{"formula": "InGaZnO₄ in a low-density amorphous state at 5.53 g/cm³", "case": "Ga atom (bonded to 5 O; 2.92 Å from the defect) at interstitial H (charge -1; as H on metal; nearest metals Zn at 1.7 Å, Ga at 1.8 Å, Zn at 2.2 Å, Ga at 2.9 Å and Ga at 3.1 Å)", "xc": "DFT-r2SCAN", "remark": "such values missed their lab check; a learned potential made the glass; usually not the lowest form at this charge", "quadrupole coupling C_Q of ⁷¹Ga [MHz]": 23.3, "field-gradient asymmetry η": 0.30}